Computed values

| Formula | Case | Theory | Remark | Surface excess stress per side of the slab, parallel to the 5.06 Å cell axis (negative if compressive) [N/m] | Half the slab's total excess 2D stress perpendicular to the 5.06 Å lattice vector (tensile positive) [N/m] | Absolute in-plane excess shear stress per surface parallel to the 5.06 Å cell edge [N/m] |
|---|---|---|---|---|---|---|
| polar o-phase (Pca21) ZrO2 (101) film with 6 layers of metal ions and vacuum on both sides | without surface passivation, polar axis along [001] | r²SCAN+rVV10 | not checked against measurements; includes the effect of the field from its faces' net charge; it may have no barrier to the lower form; only metastable | -2.86 | 2.50 | 0.02 |